Calculated properties

We ran transition-state theory on HSE06-D3(BJ)//r2SCAN+rVV10 with a CCSD(T) cluster correction on the etch step H2O2(g) → H2O (near the surface, with no covalent bond to it) + O (on the site's own Si and its neighbour Si), with the surface's Si-Si parted (the first reaction of H2O2 near the Si-Si back bond of (*Si)(*SiH)2Si(OH)) on slab of Si(110) whose top-layer atoms are each capped with one H (1.25 nm² cell) (remark: r2SCAN+rVV10 missed its lab check on barriers; another bond may react more easily) and found that its log10(r/s⁻¹) for barrier crossing per vacant site from the gas at 1 Torr and 25 °C is -11.7, its log10(r/s⁻¹) for barrier crossing per vacant site from the gas at 1 Torr and 250 °C is -5.9, its log10(r/s⁻¹) for barrier crossing per vacant site from the gas at 1 Torr and 600 °C is -2.6, its log10 of the forward rate constant (s⁻¹) at 25 °C, starting from the adsorbed reactant is -5.8, its log10 of the forward rate constant (s⁻¹) at 250 °C, starting from the adsorbed reactant is 1.9 and its log10 of the forward rate constant (s⁻¹) at 600 °C, starting from the adsorbed reactant is 6.1.